In3Se4 [P-43m, #215], S dopant on a Se site, sublattice concentration 1/16 by GGA-PBEsol => density of states within about 0.4 eV of the Fermi level 0.368 states/eV per atom